Simulation summary

r2SCAN meta-GGA gives Nd5RuGe3 (Pnma) (no spin) a mass per unit volume of 7.37 g cm⁻³ and a total DOS at the Fermi energy of 0.32 per eV per atom.

r2SCAN meta-GGA predicts that hexagonal F6TiTl2 (P6_3mc, hexagonal) has a mass per unit volume of 6.28 g cm⁻³, an energy above the convex hull of competing phases of 8 meV per atom and a cohesion energy of 4.56 eV atom⁻¹.

r2SCAN meta-GGA predicts that tetragonal C41Si39 (I-4m2, tetragonal) has a mass per unit volume of 3.17 g cm⁻³, an energy above the convex hull of competing phases of 46 meV per atom and a cohesion energy of 6.42 eV atom⁻¹.

r2SCAN+rVV10 predicts that tetragonal AlKSi9Te2Zr6 (P-4m2, tetragonal) has a mass per unit volume of 5.09 g cm⁻³, an energy above the convex hull of competing phases of 49 meV per atom, a cohesion energy of 5.47 eV atom⁻¹ and a total DOS at the Fermi energy of 0.21 per eV per atom.